Calculated properties

According to ωB97M-V//r2SCAN+rVV10, an inhibitor layer of butanethiol (bound by BuSH → C4H9S* + H*) on bare amorphous HfO2 (1.19 nm² cell) (remark: r2SCAN+rVV10 missed its lab check on layers' densities and losses; one more molecule would fit; one patch of a glass that a learned potential made) has a coverage at saturation, defined by site exhaustion or by further molecules gaining over 0.5 eV less than the first of 1.7 molecules per nm².

According to optB88-vdW//r2SCAN+rVV10, an inhibitor layer of ethanethiol (bound by EtSH → C2H5S* + ½ H2) on pristine (100) surface of TiN (1.78 nm² cell) (remark: r2SCAN+rVV10 missed its lab check on layers' densities and losses) has a coverage at saturation, defined by site exhaustion or by further molecules gaining over 0.6 eV less than the first of 5.0 molecules per nm².

According to optB88-vdW//r2SCAN+rVV10, an inhibitor layer of aniline (bound by aniline → C6H6N* + H*, opening a bond of the surface) on amorphous Si$_3$N$_4$ with 4.3 × 10¹⁴ F/cm² and 4.3 × 10¹⁴ NH/cm² (1.16 nm² cell) (remark: r2SCAN+rVV10 missed its lab check on layers' densities and losses; one patch of a glass that a learned potential made; the slab has a lower form; this layer may not form) has a coverage at saturation, defined by site exhaustion or by further molecules gaining over 0.8 eV less than the first of 3.4 molecules per nm².

According to HSE06-D3(BJ)//r2SCAN+rVV10, an inhibitor layer of pentanenitrile (bound by BuCN + H* → C5H10N*) on amorphous Al$_2$O$_3$ surface with an OH density of 7.2 nm⁻² (1.11 nm² cell) (remark: r2SCAN+rVV10 missed its lab check on layers' densities and losses; one patch of a glass that a learned potential made; sensitive to the site; the slab has a lower form; this layer may not form) has a coverage at saturation, defined by site exhaustion or by further molecules gaining over 0.5 eV less than the first of 4.5 molecules per nm².

According to rev-vdW-DF2//r2SCAN+rVV10, an inhibitor layer of 3-hexyne (bound by hexyne + H* → C6H11*) on hydroxylated monoclinic ZrO2(-111), with 4.5 bridging OH per nm² (1.33 nm² cell) (remark: r2SCAN+rVV10 missed its lab check on layers' densities and losses; sensitive to the site; this layer may not form) has a coverage at saturation, defined by site exhaustion or by further molecules gaining over 0.5 eV less than the first of 3.0 molecules per nm².

According to optB88-vdW//r2SCAN+rVV10, an inhibitor layer of thiophene (bound by thiophene → C4H4S*) on bare Mo(110) (1.54 nm² cell) (remark: r2SCAN+rVV10 missed its lab check on layers' densities and losses; a denser layer of further products may form) has a coverage at saturation, defined by site exhaustion or by further molecules gaining over 2.0 eV less than the first of 2.6 molecules per nm².

At the r2SCAN+rVV10 level, an inhibitor layer of (dimethylamino)trimethylsilane (bound by SiMe3(NMe2) + H* → SiC3H9* + C2H7N) on ZnO(0001) (wurtzite, hydroxylated, bridging OH 5.6/nm²) (1.44 nm² cell) (remark: this method missed its lab check on layers' densities and losses; this layer may not form) shows a coverage at saturation, defined by site exhaustion or by further molecules gaining over 0.5 eV less than the first of 2.8 molecules per nm².

At the r2SCAN+rVV10 level, an inhibitor layer of methoxytrimethylsilane (bound by SiMe3(OMe) + H* → SiC3H9* + CH4O) on SiOCH, modeled as methylated amorphous SiO$_2$ with 2.8 Si-CH$_3$ and 1.4 OH per nm² (1.45 nm² cell) (remark: this method missed its lab check on layers' densities and losses; another form might fill its gaps; one patch of a glass that a learned potential made; the slab may have a lower form; this layer may not form) shows a coverage at saturation, defined by site exhaustion or by further molecules gaining over 0.5 eV less than the first of 0.7 molecules per nm².